Calculated properties

With HSE06//r2SCAN+rVV10, we obtain for the reaction HF(g) → HF(surface, split or whole) on hydroxylated α-Al2O3(0001) with 15.3 bridging OH/nm², after adsorption of 5.8 HF/nm² (1.37 nm^2 surface supercell) (remark: not checked against measurements; a rebuilt layer, which a real surface needn't reach) an average reaction energy from zero to this coverage of -1.16 eV and an average reaction energy from 4.4 per nm² to this coverage of -1.07 eV.
Calculations on the gas-phase dissociation Al(OiPr)3 → Al(OiPr)2 + OiPr with B2GP-PLYP-D3(BJ)//ωB97X-D3(BJ) (remark: not checked against measurements) yield a bond dissociation energy at 0 K of 5.04 eV.
With HSE06, we obtain for strontium- and hafnium-codoped wurtzite GaN, with 25% and 25% of cation sites occupied, respectively (σ = 0, single SQS configuration, Ga24Sr12Hf12N48) (remark: not checked against measurements) a static k value perpendicular to the c-axis at fixed strain of 11.91 and a low-frequency dielectric constant for E ∥ c, clamped cell of 14.78.
Calculations on Ag diffusing by the vacancy mechanism in TaC (tantalum monocarbide) (space group Fm-3m) (substituting for C, as a complex with a vacant C site) with r²SCAN (remark: not checked against measurements; activation energies built on it missed their lab check) yield a 3D migration barrier of 3.30 eV and a highest saddle-point energy for solute jumps, relative to the most stable solute–vacancy pair of 3.03 eV.
Calculations on Hf(OiPr)4 adsorbed on TiN(111), with a full layer of NH in the places of the next N (coverage 0.68 per nm², intact) with rev-vdW-DF2 (remark: not checked against measurements; an idealized termination; counts from the monomer, though the vapour can be largely dimers) yield an E_ads (negative for stable adsorption) of -1.15 eV.
With r2SCAN+rVV10, we obtain for the etch step (*N)3Si(NH2) + HF(g) + HF(g) → (*N)2SiF(NH2) + *NH + HF(g) (HF breaking the Si-N back bond, with a second HF as the proton's relay) on amorphous Si3N4 substrate covered with NH2 at 4.3 per nm² and NH at 4.3 per nm² (at the Si atom initially coordinated to four N atoms at 1.72, 1.75, 1.77 and 1.77 Å, breaking the 1.77 Å bond, 1.16 nm² supercell) (remark: one patch of a glass that a learned potential made; one site of one small amorphous model; the surface is metastable, as it has a lower form) an E_HOMO (slab, before reaction, vs. vacuum) of -4.52 eV and a vacuum-aligned LUMO level of the starting slab of -0.78 eV.
With r2SCAN+rVV10, we obtain for rutile TiO2 with 3 Zr for Ti in 8 formula units (one quasi-random cell, stress-free, space group Cm) (remark: not checked against measurements) a relative contribution of O orbitals to the VB edge of 0.99, a Ti contribution to the conduction band minimum of 0.90 and an O contribution to the conduction band minimum of 0.07.
Calculations on 3.2 O atoms per nm² between two CsCl-type IrAl(110) crystals (stacking from bottom to top, close-packed rows parallel) with r²SCAN (remark: an idealized interface) yield a mean Bader charge of the interlayer's O atoms of -1.65 e, a minimum O-Al distance of 1.87 Å and a minimum O-Ir distance of 2.06 Å.
Calculations on Zn dissolved interstitially in a-SiCN:H with 39% H (in charge state +1, EF = (E_VBM + E_CBM)/2, averaged over the most favourable site per cell) with r2SCAN+rVV10 on r2SCAN geometries (remark: not checked against measurements; the glass is a bond-switching model) yield an E_sol vs. bulk Zn of 2.17 eV and a dissolution energy with respect to a free Zn atom of 0.49 eV.
Calculations on the aqueous conversion of [Fe(C5H7O2)(OH)(H2O)3]⁺ (octahedral, sextet, ligand bound by 2 carbonyl O) to [Fe(C5H7O2)(OH)(H2O)2]⁺ (trigonal bipyramidal, sextet, ligand bound by 2 carbonyl O) (balanced by liquid water; ligand, in any protonation state: acetylacetonate) with LC-ωPBE-D3(BJ)/SMD//B3LYP-D4 with no outer waters (remark: not checked against measurements) yield a standard-state Gibbs free energy change (25 °C) of 3.6 kJ mol⁻¹.
Calculations on an O atom (bonded to 1 In and 3 Ga at 1.91 to 2.33 Å) in non-crystalline In-Ga oxide of metal composition In:Ga = 1:5 (sample 1, generated by quenching, no defect introduced) with HSE06 on r2SCAN geometries (remark: such values missed their lab check; a learned potential made the glass) yield a C_Q(¹⁷O) of -2.01 MHz.
With ωB97M-V//ωB97X-D3(BJ), we obtain for the loss of H⁻ on electron attachment to an isolated CH2=NH molecule to leave neutral HCNH (parent molecule: methanimine) (remark: not checked against measurements) a minimum energy thermochemically required for the reaction at 0 K of 3.29 eV.
Calculations on gaseous Rh(iPr-amd)(CO)2 (name: dicarbonyl(N,N'-diisopropylacetamidinato)rhodium) with ωB97M-V without VV10//ωB97X-D3(BJ) (remark: not checked against measurements) yield a rotationally averaged electronic polarisability in the static limit of 26.4 Å³.
With r²SCAN, we obtain for cleavage through a sheet of interstitial H in the (111) plane of Cu (copper) (space group Fm-3m) (Γ_H = 6.03 nm⁻² (1 per 3 primitive 2D cells), cell charge q = 0, cut between atomic planes spaced by 2.06 Å, post-cleavage state with H on the geometry-optimized surface) a Bader charge on H of -0.28 e, a minimum H-Cu distance of 1.724 Å and a signed perpendicular distance Δz of H above the outermost atom of the host of 0.95 Å.
Calculations on an In atom (bonded to 5 O; 2.68 Å from the defect) at interstitial H (charge -1; as H on metal; nearest metals In at 1.8 Å, In at 2.6 Å, In at 2.7 Å, In at 3.0 Å and In at 3.1 Å) in non-crystalline In-Zn oxide of metal composition In:Zn = 5:1 with r²SCAN (remark: such values missed their lab check, which had only other elements; a learned potential made the glass; usually not the lowest form at this charge) yield a ¹¹⁵In quadrupolar coupling constant C_Q of 306 MHz and a ηQ of 0.43.
With rev-vdW-DF2, we obtain for Mo/Si-terminated tetragonal MoSi2(110) with one Mo atom at 0.1 Å depth replaced by Ta a Ta height above the topmost atoms of the clean surface of 0.06 Å, an off-site displacement of Ta of 0.16 Å, a closest tantalum–silicon contact distance of 2.64 Å, a Bader charge on Ta of 0.72 e and a maximal displacement magnitude among host atoms of 0.06 Å.